{"compound": "BeSrBaAs₂", "space_group": "Cm, No. 8", "method": "GGA-PBEsol", "volume [Å³ per atom]": 28}
{"compound": "AgSeO₃", "space_group": "P2₁/m, No. 11", "system": "ε_biax = +4.5% in the (001) plane", "method": "r²SCAN", "volume [Å³ per atom]": 13}
{"compound": "Zn₂CdSe₃", "space_group": "P3m1, No. 156", "method": "PET-OMat-S+D3(BJ) (machine-learned potential)", "volume [Å³ per atom]": 25}
{"compound": "Ti₄ScHf₃Sb₄", "space_group": "I4mm, No. 107", "method": "GGA-PBEsol", "volume [Å³ per atom]": 20}